DFT results

r2SCAN+SOC predicts that the $\mathrm{Y_{V}}$ defect in hexagonal V$_2$GaC (space group P6$_3$/mmc) (x_Y = 25%) (remark: doubtful: the average over energy may be far from the value at the Fermi level itself, and can even change the other way) has a density of states within about 0.4 eV of the Fermi energy of 0.535 states/eV per atom.

HSE06 gives monoclinic Ru$_5$Rh (space group C2/m) a density of states within about 0.4 eV of the Fermi energy of 0.699 states/eV per atom.

PBEsol gives the $\mathrm{I_{Te}}$ defect (4-fold site) in orthorhombic Sc$_3$Te$_4$ (space group Pbam) (1 in every 16 substituted) a density of states within about 0.4 eV of the Fermi energy of 0.459 states/eV per atom.

PBEsol predicts that the $\mathrm{Ta_{Ge}}$ defect (7-fold site) in orthorhombic Pt$_3$Ge$_2$ (space group Cmcm) (1 in every 12 substituted) has a density of states within about 0.4 eV of the Fermi energy of 0.380 states/eV per atom.

r2SCAN+rVV10 gives the $\mathrm{Co_{S}}^{0}$ defect in rhombohedral Ti$_3$CoS$_6$ (space group R$\bar{3}$) (supercell size: 30 atoms) (remark: doubtful: the cells may be in different spin or electronic states, so their differences needn't come from the stated change) a density of states within about 0.4 eV of the Fermi energy of 0.441 states/eV per atom.

LDA predicts that Zn substituting for Mo (site 1 of 2) in MoN (space group P63/mmc) (25% Zn) has a density of states within about 0.4 eV of the Fermi energy of 0.246 states/eV per atom.

mBEEF predicts that the $\mathrm{B_{i}}^{0}$ defect in tetragonal MgAgSn (space group I4/mmm) (supercell size: 30 atoms) has a density of states within about 0.4 eV of the Fermi energy of 0.350 states/eV per atom.

HSE06 gives trigonal SrMgAl$_3$Si (space group P3m1) a density of states within about 0.4 eV of the Fermi energy of 0.286 states/eV per atom.

PBEsol gives tetragonal Ca$_2$MnPd$_9$ (space group P4/mmm) a density of states within about 0.4 eV of the Fermi energy of 0.824 states/eV per atom, a spin polarization P close to the Fermi level of -0.26 % and a largest local spin magnetic moment μ$_{spin}$ of 3.866 μB.

PBEsol gives a neutral Zn vacancy in SrAg2Zn (space group R3m) (32-atom cell) a density of states within about 0.4 eV of the Fermi energy of 0.445 states/eV per atom.

r²SCAN predicts that the $\mathrm{Ga_{B}}$ defect in orthorhombic TiCuB (space group Cmcm) (1 in every 10 substituted) has a density of states within about 0.4 eV of the Fermi energy of 0.318 states/eV per atom.

LDA gives Au substituting for Ni (next to 9 Ni and 3 Pt) in Pt3Ni5 (space group C2/m) (1 in 15) a density of states within about 0.4 eV of the Fermi energy of 1.568 states/eV per atom, a spin polarization P close to the Fermi level of -48.91 %, a net spin magnetization integrated over the cell of 11.78 μB and a largest local spin magnetic moment μ$_{spin}$ of 0.743 μB.

r2SCAN+rVV10 gives orthorhombic In$_2$Ga$_3$Sb$_5$ (space group F222) a density of states within about 0.4 eV of the Fermi energy of 0.377 states/eV per atom.

HSE06 predicts that the $\mathrm{Sn_{Sb}}$ defect in monoclinic Y$_4$SbAsSe$_2$ (space group P2/m) (1 in every 4 substituted) has a density of states within about 0.4 eV of the Fermi energy of 0.291 states/eV per atom.

LDA predicts that Ga substituting for Mn in MnTe2 (space group P-3m1) (1 in 9) has a density of states within about 0.4 eV of the Fermi energy of 0.623 states/eV per atom, a spin polarization P close to the Fermi level of 1.37 %, a net spin magnetization integrated over the cell of 23.46 μB and a largest local spin magnetic moment μ$_{spin}$ of 3.332 μB.

vdW-DF gives cubic CaScZn$_4$ (space group F$\bar{4}$3m) a density of states within about 0.4 eV of the Fermi energy of 0.551 states/eV per atom.

HSE06 gives Rh2PtCuAl8 (space group C222) a density of states within about 0.4 eV of the Fermi energy of 0.325 states/eV per atom.

MS1 predicts that tetragonal MgLaRu$_2$Ge$_2$ (space group P4mm) has a density of states within about 0.4 eV of the Fermi energy of 0.400 states/eV per atom.

HSEsol predicts that a neutral Pd-on-Ti antisite in Sr2TiPd3As4 (space group P-4m2) (40-atom cell) has a density of states within about 0.4 eV of the Fermi energy of 0.299 states/eV per atom.

r2SCAN+rVV10+SOC gives the $\mathrm{Sb_{V}}$ defect in C15 Laves phase TaV$_2$ (1 in every 16 substituted) a density of states within about 0.4 eV of the Fermi energy of 0.865 states/eV per atom.

r2SCAN+SOC predicts that the $\mathrm{Pb_{In}}$ defect in hexagonal Y$_6$PtIn$_2$ (space group P$\bar{6}$2m) (1 in every 6 substituted) has a density of states within about 0.4 eV of the Fermi energy of 1.200 states/eV per atom.

vdW-DF3-opt2 predicts that the $\mathrm{Sn_{Al}}$ defect (12-fold site) in monoclinic Co$_5$Al$_6$ (space group C2/m) (1 in every 18 substituted) has a density of states within about 0.4 eV of the Fermi energy of 0.470 states/eV per atom.

PBEsol predicts that orthorhombic TaVCo (space group Ima2) has a density of states within about 0.4 eV of the Fermi energy of 1.097 states/eV per atom, a maximum phonon frequency at Γ (simulation cell) of 360.0 cm-1 and a formation energy referenced to the I4/mcm phases of Ta$_2$Co and V$_2$Co of 29.24 meV atom⁻¹.

rev-vdW-DF2 gives Y4Au3Zn (space group P4/mmm) a density of states within about 0.4 eV of the Fermi energy of 0.719 states/eV per atom.

r²SCAN predicts that the $\mathrm{Ga_{Ge}}$ defect in trigonal Fe$_3$Co$_4$Ge$_2$ (space group P$\bar{3}$m1) (1 in every 8 substituted) has a density of states within about 0.4 eV of the Fermi energy of 0.380 states/eV per atom, a spin polarization P close to the Fermi level of -19.19 %, a net spin magnetization integrated over the cell of 58.64 μB and a largest local spin magnetic moment μ$_{spin}$ of 3.087 μB.

r2SCAN+SOC predicts that the $\mathrm{Ca_{Nb}}$ defect in L12 NbRh$_3$ (x_Ca = 25%) has a density of states within about 0.4 eV of the Fermi energy of 0.787 states/eV per atom.

HISS gives a neutral Mg vacancy (next to 12 Mg) in Mg14ZnGa (space group P-6m2) (48-atom cell) (remark: doubtful) a density of states within about 0.4 eV of the Fermi energy of 0.299 states/eV per atom.

r2SCAN+rVV10 gives the $\mathrm{Ge_{V}}$ defect in CsCl-type VRu (x_Ge = 25%) (remark: doubtful: the cells may be in different spin or electronic states, so their differences needn't come from the stated change) a density of states within about 0.4 eV of the Fermi energy of 0.872 states/eV per atom.

MS-PBEl gives the $\mathrm{P_{Te}}$ defect (site 1 of 2) in trigonal Ta$_2$WSe$_4$Te$_2$ (space group P3m1) (1 in every 8 substituted) (remark: doubtful: the cells may differ in a second way, such as a distortion that only some of them made, so their differences needn't come from the stated change) a density of states within about 0.4 eV of the Fermi energy of 0.532 states/eV per atom.

PBEsol predicts that monoclinic Ag$_{10}$FeCu$_5$ (space group Cm) (two dopants in close proximity) has a density of states within about 0.4 eV of the Fermi energy of 0.371 states/eV per atom, a spin polarization P close to the Fermi level of -22.31 %, a net spin magnetization integrated over the cell of 5.232 μB and a largest local spin magnetic moment μ$_{spin}$ of 2.626 μB.

optB88-vdW gives the $\mathrm{Pb_{Ge}}$ defect in tetragonal Ti$_2$TaGe (space group P4/mmm) (1 in every 8 substituted) a density of states within about 0.4 eV of the Fermi energy of 0.852 states/eV per atom.

rVV10 predicts that monoclinic Pt$_4$SSe$_4$Te$_3$ (space group Pm) has a density of states within about 0.4 eV of the Fermi energy of 0.344 states/eV per atom.